Computed values

Crystal & System & Functional & Remark & Result \\
\hline
an adlayer of atomic Ni on Ni/Si-terminated NiSi(010) (axes b < a < c) & 1.16 nm² cell & r²SCAN+rVV10//rev-vdW-DF2 & not checked against measurements; the surface itself rearranges; lies above a mixture of thinner and denser layers in rev-vdW-DF2; may be far too high, as forms that rebuild the surface were set aside & adlayer formation energy per adsorbate at 13.9/nm², with bulk Ni as the reference state 0.00 eV \\
layer of B adatoms on the (100) surface of Ir & slab area 1.19 × 10⁻¹⁴ cm² per cell & optB88-vdW//rev-vdW-DF2 & the surface itself rearranges & adsorbate formation energy averaged over the layer, 15.9 nm⁻², with chemical potentials set by BH3(g) and H2(g) -1.63 eV; adsorbate formation energy averaged over the layer, 20.1 nm⁻², with chemical potentials set by BH3(g) and H2(g) -1.52 eV; adsorbate formation energy averaged over the layer, 23.5 nm⁻², with chemical potentials set by BH3(g) and H2(g) -1.15 eV \\